Calculated properties

| Crystal | Symmetry | Case | Functional | a [Å] | b-axis length [Å] | Unit-cell parameter c [Å] | Average nearest-neighbor distance at the 4-coordinate dopant site [Å] | Relative change in volume per atom [%] |
|---|---|---|---|---|---|---|---|---|
| monoclinic Ag$_{2}$In$_{2}$S$_{3}$Te | No. 5 | P dopant on a S site (site 2 of 2), 1 of 12 replaced | HSE | 13.08 | 5.978 | 6.173 | 2.499 | -0.179 |
| orthorhombic In$_{6}$P$_{5}$As | No. 25 | Zn dopant on an In site (site 4 of 4), 1 of 12 replaced | r²SCAN | 4.166 | 12.56 | 5.879 | 2.425 | -2.130 |